Calculated properties

Q: What does transition-state theory on RPBE with PBEsol's prefactor give for a single Ru atom adsorbed on a pseudomorphic Co single layer on Ru(0001) (remark: not checked against measurements; the adatom is metastable, as it's lower once it enters or rearranges the surface; it's partly embedded in the top layer; the program warned about an electronic state; functionals disagree on its spin; the added element's arrangement is assumed; only a scale, as the barrier is under 3 kT)?
A: The rate per path of hopping in the easiest direction (250 °C) is 5.5e+11 s⁻¹ and the rate per path of hopping in the easiest direction (400 °C) is 9.3e+11 s⁻¹.

Q: What does ωB97M-V/SMD//B3LYP-D4 give for the attack of aqueous HF, accompanied by HCl, that breaks the Si–Si bond of the Si cluster model Si(SiH3)2(OH)-SiH3 (3 further explicit waters, etchant at 1 mol/L, its parts already together, associative path) (remark: this method missed its lab check)?
A: The gas-phase electronic part of the Gibbs energy barrier at 25 °C is 61.0 kJ/mol, the continuum solvation part of the Gibbs energy barrier at 25 °C is -6.9 kJ/mol, the zero-point part of the Gibbs energy barrier at 25 °C is 9.4 kJ/mol, the thermal enthalpy part of the Gibbs energy barrier at 25 °C is 0.4 kJ/mol and the entropic (-TΔS) part of the Gibbs energy barrier at 25 °C is 53.2 kJ/mol.

Q: What does r2SCAN+rVV10 give for the band of the bend of OH bonded to Si (mixed with the Si-O stretch of OH bonded to Si; 6 modes per cell) at the reacting site after the step O-H* + MoOCl4 → O-MoOCl3* + HCl on (101)-oriented alpha-cristobalite SiO2 with 4.9 Q3 Si-OH surface sites per nm² (1.6 nm² cell) (remark: such values missed their lab check in r2SCAN+rVV10; the product may have lower forms)?
A: The harmonic wavenumber (intensity-weighted mean) is 893 cm-1 and the harmonic wavenumber with D in place of H is 678 cm-1.

Q: What does LAK + Boltzmann transport with a constant mean free path give for MoP4 (space group C2/c, monoclinic) (r2SCAN structure, axes a < c < b) (remark: not checked against measurements; its Fermi surface is small, so slight doping could change this greatly)?
A: The transverse orbital magnetoresistance Δρ/ρ (averaged over three axes, with field times mean free path at 100 T nm) is 5.3 %, the transverse orbital magnetoresistance Δρ/ρ (averaged over three axes, with field times mean free path at 1000 T nm) is 260 %, the longitudinal orbital magnetoresistance Δρ/ρ (averaged over three axes, with field times mean free path at 100 T nm) is 1.1 % and the longitudinal orbital magnetoresistance Δρ/ρ (averaged over three axes, with field times mean free path at 1000 T nm) is 9.4 %.

Q: What does detailed balance with unit sticking on rev-vdW-DF2 give for the BHBr2 adsorbate on Mo(321) (remark: this method missed its lab check on binding energies)?
A: The log10 of the desorption rate constant in s⁻¹ (200 °C) is -13.1, the log10 of the desorption rate constant in s⁻¹ (300 °C) is -7.9 and the log10 of the desorption rate constant in s⁻¹ (400 °C) is -4.3.

Q: What does RPBE give for C at the Ir/TaN coincidence phase boundary, (111) plane of Ir against the N-terminated (0001) plane of WC-type TaN (one solute atom per 1.02 nm², matched at 16:13 surface cells, rotated by 13.9°, TaN strained by 2.7% and 2.7%) (remark: the same calculation in r2SCAN missed its lab check; an idealized interface, with no sites tried inside the TaN; the fracture surfaces are metastable)?
A: The Rice-Wang change in the work of separation per solute atom (negative if embrittling) (solute on the TaN fracture surface) is 0.50 eV.

Q: What does LDA on r2SCAN+rVV10 geometries give for a polar o-phase (Pca21) HfO2 (100) film with 6 layers of metal ions and vacuum on both sides (polar axis c, 1×2 cell, bare, doped with 1 Si for Hf per 51 Å² cell, dopants in the middle layers) (remark: not checked against measurements; includes the doped film's leaving its phase)?
A: The solution energy (taking up α-cristobalite and giving off monoclinic HfO2) is 0.330 eV per Si and the magnitude of the change on doping in the vacuum-level step is 0.08 eV.

Q: What does r2SCAN-D4//ωB97X-D3(BJ) give for the gas-phase dissociative electron attachment e⁻ + RuMe(CO)2 → Ru(CO)2 + CH3⁻ (remark: not checked against measurements)?
A: The thermochemical threshold energy at 0 K is 2.27 eV.

Task: estimate the HSE06 ΔSCF on r2SCAN geometries result for Pt on Si's site next to a vacancy of Si in diamond cubic Si (space group Fd-3m) (charge -2, atom: Si with 4 Si at 2.34 to 2.37 Å, 3.8 Å from the defect) (remark: such values missed their lab check; one k-point can split like atoms by about 0.3 eV; the frozen core may make Si's shifts 10 to 20% too large).
Answer: core-level Si 2p binding-energy shift (relative to the perfect crystal) -0.71 eV

Task: estimate the r2SCAN result for H_i–Y_Hf in monoclinic HfO2 (space group P2_1/c, monoclinic) (charge 0, C1 symmetry, local vibrational mode: the 2nd highest of 2, a bend or wag of H across its bond to O).
Answer: share of the mode's kinetic energy (on the defect's H) 0.86 and share of the mode's kinetic energy (on an O 0.98 Å from the defect's H) 0.07

Q: What does scalar-relativistic r2SCAN give for a pair of neutral Co atoms in vacuum (lowest electronic state found, the interaction energy over the bare nuclei's repulsion) (remark: not checked against measurements)?
A: The screening function (0.6 Å apart) is 0.0336 and the screening function (0.7 Å apart) is 0.0215.

Task: estimate the HSE06-D3(BJ)//r2SCAN+rVV10 result for the reaction Cl* + H* → HCl(g) (recombinative desorption) at the two atoms of one dimer (Si-Cl and Si-H) on H-precovered Si(001)-(2×1), reaction site excepted, with one Ga atom as the nearest non-bonded top-layer neighbour of like type (no H on Ga, 2.36 nm² cell) (remark: not checked against measurements).
Answer: reaction energy (to the separated products) 2.99 eV, reaction energy (to the adsorbed products, before desorption) 2.69 eV and desorption energy of the gaseous product 0.29 eV

Task: estimate the r2SCAN+rVV10 result for a Si dangling bond (backed by two Si and one O) near the interface of HfO2/SiO2 on Si(001) (0.5 Å into the Si from interface 4, the lower (001) face of Si against SiO2, total charge 0, reaction: Si-H + HCl → Si-Cl + H2) (remark: one path at one site in one model; not checked against measurements).
Answer: energy of the initial state relative to the neutral passivated site alone and HCl in the gas -0.71 eV, energy of the transition state relative to the neutral passivated site alone and HCl in the gas 0.21 eV, energy of the final state relative to the neutral passivated site alone and HCl in the gas -1.01 eV and reaction energy from separated reactants to separated products -1.08 eV

Task: estimate the rev-vdW-DF2 result for the surface reaction CH3CH(CH2)NC(CH3)NCH(CH3)CH3(ads) + O(ads) → CH3CH(CH)NC(CH3)NCH(CH3)CH3(ads) + OH(ads) on Co(0001).
Answer: C-H distance in the transition state (breaking bond) 1.50 Å, H-O distance in the transition state (forming bond) 1.27 Å, magnitude of the transition state's imaginary frequency (rigid slab) 1601 cm-1, net Bader charge on the adsorbate in the transition state -1.76 e and zero-point correction to the forward barrier -0.15 eV

Task: estimate the rev-vdW-DF2 result for CH3I* on Si-terminated TiSi(210) (cell axes b < c < a).
Answer: zero-point energy change on adsorption 0.01 eV, net Bader charge on the adsorbate -0.03 e, work function change on adsorption (one adsorbate per 0.97 nm²) -0.63 eV and highest harmonic wavenumber of the adsorbate 3101 cm-1

Task: estimate the LC-ωPBE-D3(BJ)/SMD//B3LYP-D4 result for the aqueous cleavage of the Si-O bond of Si(OH)2-O in the ring Si(OH)2O(Si(OH)2O)3 (a cluster model of SiO2) by HF (3 further explicit waters, etchant at 1 mol/L, associative path) (remark: this method missed its lab check; in ωB97M-V/SMD it lies below a neighboring minimum, so is no barrier from that side).
Answer: Gibbs energy of the second transition state relative to the separated reactants (H transfer, 25 °C) 28.9 kJ/mol and Gibbs energy of the third transition state relative to the separated reactants (H transfer, 25 °C) 36.0 kJ/mol

Task: estimate the optB88-vdW//rev-vdW-DF2 result for the Al(CH3)3Cl + CoCl → Al(CH3)2Cl + Co(CH3)Cl reaction with all species adsorbed on Al/Co-terminated CoAl(110) (remark: this method puts whole depositions too far uphill; the program warned about an electronic state).
Answer: reaction energy (each species adsorbed separately) -0.44 eV

Task: estimate the PBEsol on r2SCAN+rVV10 geometries result for rutile TiO2 with 1 Al for Ti and 1 Ta for Ti in 8 formula units (lowest arrangement found, (110) film clamped to the lattice of SnO2, space group Cm, the ideal rutile cell's axes a ≤ b) (remark: not checked against measurements; functionals give different space groups; for one orientation of the dopants).
Answer: mean Born effective charge of Ti along a 5.60 e, mean Born effective charge of Ti along b 5.60 e, mean Born effective charge of Ti along c 5.93 e, mean Born effective charge of Al along a 3.68 e, mean Born effective charge of Al along b 3.68 e and mean Born effective charge of Al along c 4.19 e

Task: estimate the r2SCAN result for V_As–Si_Ga in cubic GaAs (net spin 0 μB at charge 0 and 1 μB at charge -1) (remark: the same atoms are lower as another defect).
Answer: mass-weighted displacement ΔQ between the charge states (0/-1) 5.50 amu^½ Å and largest displacement of an atom between the charge states (0/-1) 0.61 Å

Task: estimate the DD-RSH-CAM result for the point defect Na_Ce in ceria (CeO2).
Answer: distance from the Na atom to its nearest neighbour, O (charge +1) 2.17 Å, displacement of the Na atom from the lattice site (charge +1) 0.56 Å, distance from the Na atom to its nearest neighbour, O (charge 0) 2.26 Å, displacement of the Na atom from the lattice site (charge 0) 0.37 Å, distance from the Na atom to its nearest neighbour, O (charge -3) 2.53 Å and displacement of the Na atom from the lattice site (charge -3) 0.00 Å

Q: What does CCSD(T)//ωB97X-D3(BJ) give for the gas-phase dissociative ionization e⁻ + TaO(NH2)3 → TaO(NH2)2⁺ + NH2 + 2 e⁻ (remark: not checked against measurements)?
A: The thermochemical threshold energy at 0 K is 11.51 eV.

Task: estimate the r2SCAN result for the D513 Ni2Al3(11-20) / 7 atomic planes of Ta-terminated rock-salt TaN(111) / D513 Ni2Al3(11-20) junction (listed from the bottom up, matched at 4:16:4 surface cells, strained by up to 2.1%, close-packed rows parallel) (remark: this method missed its lab check; an idealized interface).
Answer: work of adhesion (between the TaN and the upper Ni2Al3) 3.98 J/m²

Task: estimate the r2SCAN+rVV10 result for Hf0.25Zr0.75O2 (polar orthorhombic Pca2₁) doped with Ba on 6.25% of the cation sublattice and charge-balanced by vacancies on 3.12% of O sites (stress-free, one quasi-random Zr23Hf7Ba2O62 cell) (remark: not checked against measurements).
Answer: lattice constant a 5.307 Å, lattice constant b 5.045 Å and lattice constant c 5.134 Å

Q: What does ωB97X-D3(BJ) give for gaseous RuH(PF3)2 (name: hydridobis(trifluorophosphine)ruthenium)?
A: The Hirshfeld charge on the Ru atom is 0.17 e, the Hirshfeld charge on the H atom is -0.07 e, the Hirshfeld charge on each trifluorophosphine ligand is -0.05 e, the Hirshfeld spin population on the Ru atom is 0.72, the Hirshfeld spin population on the H atom is 0.00 and the Hirshfeld spin population on each trifluorophosphine ligand is 0.14.

Task: estimate the r2SCAN + transition-state theory with a kT/h prefactor result for O vacancy in the vicinity of the a-In3GaZn2O8/a-Al2O3 interface (0.4 Å into the amorphous In3GaZn2O8 from interface 1, total charge +1, reaction: H in the O vacancy → the vacancy + H on a nearby anion) (remark: one path at one site in one model; not checked against measurements).
Answer: log10 of the zero-point-corrected forward rate per second (at 125 °C) -8.3, log10 of the zero-point-corrected forward rate per second (at 400 °C) 0.6, log10 of the zero-point-corrected reverse rate per second (at 125 °C) -3.9 and log10 of the zero-point-corrected reverse rate per second (at 400 °C) 3.2

Task: estimate the r2SCAN result for the 12 O atoms (those within 4 Å of the defect) at an O vacancy holding one H (charge +1; as H on metal; the missing O was bonded to 3 In; nearest metals In at 2.1 Å, In at 2.2 Å, In at 2.6 Å, Zn at 3.3 Å and Zn at 3.5 Å) in amorphous In-Ga-Zn-O (In:Ga:Zn = 3:1:2) (remark: not checked against measurements; a learned potential made the glass; without the cell's charged background, about 0.2 eV higher per unit of positive charge).
Answer: mean initial-state O 1s binding-energy shift (relative to the same atoms without the defect) -0.07 eV

Task: estimate the r2SCAN+rVV10//rev-vdW-DF2 result for the reaction Co(cyclo[CCHCHCHCH])(Cp)* → Co(Cp)* + cyclo[CCHCHCHCH]* on Co/Si-terminated CoSi(100) (remark: the same calculation in rev-vdW-DF2 missed its lab check; the energy of spin polarization is rev-vdW-DF2's; the slab's lower magnetic state isn't used).
Answer: activation barrier from the adsorbed reactant 0.98 eV

Q: What does ωB97M-V//ωB97X-D3(BJ) give for the gas-phase dissociation ZrCl2⁺ → ZrCl⁺ + Cl (remark: not checked against measurements)?
A: The dissociation energy at 0 K is 4.68 eV.

Task: estimate the r2SCAN+rVV10 result for Si2Cl6 on the 0.25 ML fcc-O (2×2) precovered Ir(111) surface (coverage 0.98 per nm², reacted: split into SiCl2 (on Ir and O), SiOCl3 (with O from the surface, on Ir) and Cl (on Ir), 1 Si-Si and 1 Si-Cl bonds opened) (remark: not checked against measurements; other products may be lower).
Answer: reactive adsorption energy from the gas (negative if exothermic) -4.95 eV

Task: estimate the rev-vdW-DF2//r2SCAN+rVV10 result for the etch step *Zr + *OH + HF(g) → *Zr-F + H2O(g) (HF turning OH into H2O) on OH-covered m-ZrO2(001) with 7.5 nm⁻² bridge-bonded OH (1.07 nm² cell) (remark: not checked against measurements; a better way to the gas may need less).
Answer: desorption energy of the gaseous product 0.50 eV

Task: estimate the ωB97M-V/SMD//B3LYP-D4 result for the third intermediate in the aqueous cleavage of the Si-O bond of SiH-O at a corner of the cage Si4O6, whose other corners bear H (a cluster model of hydrogen silsesquioxane) by water (helped by H3PO4) (3 further explicit waters, etchant at 1 mol/L, associative path; at this point: adduct).
Answer: Si-O Wiberg bond order (bond to the leaving group) 0.62, intrinsic atomic orbital charge on the central Si 1.60 e and intrinsic atomic orbital charge on the leaving O -0.99 e

Task: estimate the PBE0-D3(BJ) result for gaseous BH3.
Answer: dipole moment 0.00 D, HOMO energy -9.92 eV, calculated HOMO-LUMO gap 7.95 eV, zero-point energy 68.7 kJ/mol and standard entropy at 298 K 188 J/(mol K)